Computed values

According to PW91, HfZrN2 [P4/mmm] (+1.6% biaxial strain in the (001) plane) has a volume of 12.2 A^3/atom.